| Formula | Symmetry | Case | Method | Remark | Result |
|---|---|---|---|---|---|
| rhombohedral strontium iridium germanide (Sr₂IrGe) | R3m | Ni_Ir defect, Ni doping level: 14.3% | r2SCAN+rVV10+SOC | - | density of states within about 0.4 eV of the Fermi level 0.762 states/eV per atom |
| cubic ZrCoNiSn intermetallic | F-43m | Fe_Co defect, 1/8 substitution | r2SCAN+rVV10 | doubtful: the cells may be in different spin or electronic states, so their differences needn't come from the stated change | density of states within about 0.4 eV of the Fermi level 0.548 states/eV per atom |
| trigonal Ta₃Cr₈Ga intermetallic | P3m1 | Mo_Cr defect (site 2 of 4), 1/24 substitution | optB88-vdW | - | density of states within about 0.4 eV of the Fermi level 0.876 states/eV per atom |
| tetragonal calcium platinum nitride (CaPtN) | P4₂/mmc | - | OFR2 | - | density of states within about 0.4 eV of the Fermi level 0.301 states/eV per atom |
| La2Rh2In | P4/mbm | Y substituting for La, 1 in 12 | HSE06 | - | density of states within about 0.4 eV of the Fermi level 0.494 states/eV per atom |
| Zr2SnWS6Se2 | Cm | - | LDA | - | density of states within about 0.4 eV of the Fermi level 0.362 states/eV per atom |
| tetragonal zirconium vanadium palladium nitride (Zr₂VPdN) | P4/mmm | C_N defect, 1/6 substitution | r2SCAN+D3(BJ)-ATM | doubtful: the cells may be in different spin or electronic states, so their differences needn't come from the stated change | density of states within about 0.4 eV of the Fermi level 0.607 states/eV per atom; net spin moment of the cell 8.269 μB |
| orthorhombic iridium copper boride (IrCuB) | Fdd2 | Ir_B⁰ defect, 24-site supercell | HSE06 | - | density of states within about 0.4 eV of the Fermi level 0.283 states/eV per atom |